Computed values

1. Hf1 Se3 (#11), scheme: MBD-FI, parts: layers: HSE06+MBD-FI (on r2SCAN+rVV10's structures) exfoliation energy in HSE06+MBD-FI 17.1 meV/Å²